{"compound": "K2 Nb1 O6 Sb1", "space_group": "Fm-3m", "method": "r2SCAN", "total magnetic moment per atom [μB per atom]": 0.00}
{"compound": "Zn3Ga24N27H2", "space_group": "R3m", "method": "r2SCAN", "calculated density [g/cm^3]": 5.94, "formation energy with respect to competing phases [meV per atom]": 72, "E_coh per atom [eV per atom]": 4.17, "density of states at the Fermi level [per eV per atom]": 0.15}
{"compound": "Co18 Cu11 Ir1 Ni14", "space_group": "R3m", "method": "r2SCAN", "remark": "the magnetic order is undecided", "net magnetization [T]": 1.03, "Fermi-level spin polarization magnitude [%]": 51}
{"compound": "B2 C4 Cs1 N1", "space_group": "C2/c", "method": "r2SCAN+rVV10", "calculated direct band gap [eV]": 0.60}
{"compound": "Al1 Co5", "space_group": "P4/mmm", "method": "r2SCAN", "total magnetic moment per atom [μB per atom]": 1.39}
{"compound": "In23MoAs8Te24", "space_group": "Cm", "system": "(010) surface", "method": "r2SCAN+rVV10", "surface energy per unit area [J m⁻²]": 0.49}
{"compound": "Ag15 B8 Cu1 Ga8 O32", "space_group": "C2", "system": "(1-10) surface plane", "method": "r2SCAN", "surface energy per unit area [J m⁻²]": 0.93}
{"compound": "SrCa3Lu8O16", "space_group": "Pm", "method": "r2SCAN", "V/N [Å3/atom]": 13.3}
{"compound": "As16 Co7 Ir1 O48", "space_group": "C2/m", "method": "r2SCAN+U", "G-modulus [GPa]": 85, "elastic modulus [GPa]": 218}
{"compound": "Ir1 Pt1 Rh1", "space_group": "P4/nmm", "method": "r2SCAN", "calculated density [g/cm^3]": 18.85, "formation energy with respect to competing phases [meV per atom]": 3, "E_coh per atom [eV per atom]": 6.11, "density of states at the Fermi level [per eV per atom]": 1.22}
{"compound": "orthorhombic CaVO3", "system": "(021) surface plane", "method": "r2SCAN", "remark": "perhaps lowered by a distortion", "surface energy per unit area [J m⁻²]": 1.07}
{"compound": "AgGaOS", "space_group": "P21/c", "method": "DD-r2SCANH with spin-orbit coupling", "calculated band-gap energy [eV]": 2.43}
{"compound": "η2-CuAl", "space_group": "C2/m", "system": "(51-1) surface", "method": "RPBE", "surface energy per unit area [J m⁻²]": 1.12}
{"compound": "tantalum diselenide", "space_group": "Ama2", "system": "(100) surface plane", "method": "r2SCAN+rVV10", "surface energy per unit area [J m⁻²]": 0.16}
{"compound": "Al1 Co1 Ni1 Zr1", "space_group": "F-43m", "method": "r2SCAN", "maximum on-site magnetic moment [Bohr magnetons]": 1.47, "net magnetization [T]": 0.41, "Fermi-level spin polarization magnitude [%]": 91, "ferromagnetic stabilization energy relative to the lowest competing magnetic order [meV per magnetic atom]": 31}
{"compound": "barium metasilicate", "space_group": "P63/mmc", "method": "r2SCAN", "calculated band-gap energy [eV]": 5.67}
{"compound": "Ba6Y6RhPd24Zn8", "space_group": "R3m", "method": "r2SCAN", "heat of formation [eV per atom]": -0.68}
{"compound": "MgAl2Te2S2", "space_group": "R-3m", "method": "r2SCAN+rVV10", "bulk modulus B [GPa]": 32}
{"compound": "Cs2Zr9Ru12Al5Sb2", "space_group": "P-4m2", "method": "r2SCAN", "V/N [Å3/atom]": 21.9}
{"compound": "uzonite (tetraarsenic pentasulfide)", "system": "(021) surface plane", "method": "r2SCAN+rVV10", "surface energy per unit area [J m⁻²]": 0.20}
{"compound": "Cd1 Cu1 Ge1 Li1 S4", "space_group": "I-4", "method": "the study of doping limits (r2SCAN, against HSE06's band edges)", "p-type doping limit above the VBM [eV]": 0.81, "n-type Fermi-level limit below EC [eV]": 0.88, "minimum of the electron and hole doping limits [eV]": 0.81}
{"compound": "Ga1 Mg2 Rh1", "space_group": "Fm-3m", "method": "r2SCAN+rVV10", "G-modulus [GPa]": 25, "elastic modulus [GPa]": 69}
{"compound": "Ga3AlN4", "space_group": "Pmn21", "method": "r2SCAN", "calculated density [g/cm^3]": 5.45, "formation energy with respect to competing phases [meV per atom]": 2, "E_coh per atom [eV per atom]": 4.80}
{"compound": "Al1 Cl2 O6 Sc1 Sr4", "space_group": "Pmma", "method": "HSE06", "calculated direct band gap [eV]": 5.46}
{"compound": "Ag2 O9 Ti4", "space_group": "P-1", "method": "PBEsol", "G-modulus [GPa]": 33, "elastic modulus [GPa]": 86}
{"compound": "C1 N7 Sr4 Ti4", "space_group": "P-42m", "system": "(001) surface plane", "method": "r2SCAN", "surface energy per unit area [J m⁻²]": 0.75}
{"compound": "ThNi3", "space_group": "P63/mmc", "method": "r2SCAN", "calculated density [g/cm^3]": 11.13, "E_coh per atom [eV per atom]": 5.29, "density of states at the Fermi level [per eV per atom]": 0.337}
{"compound": "Al1 Na4 Se3", "space_group": "C2/m", "method": "HSE06", "calculated direct band gap [eV]": 2.86, "calculated energy gap including spin-orbit interaction [eV]": 2.84}
{"compound": "potassium metasilicate", "space_group": "Cmce", "system": "(010) surface plane", "method": "r2SCAN", "surface energy per unit area [J m⁻²]": 0.24}
{"compound": "bismuth tungstate", "space_group": "P321", "method": "HSE06", "calculated band-gap energy [eV]": 3.04}
{"compound": "In2 S2 Se1", "space_group": "Cm", "method": "HSE06", "calculated direct band gap [eV]": 1.09, "calculated energy gap including spin-orbit interaction [eV]": 0.80}
{"compound": "ordered In0.5Ga1.5O3", "space_group": "Cm", "method": "r2SCAN+rVV10", "total magnetic moment per atom [μB per atom]": 0.00}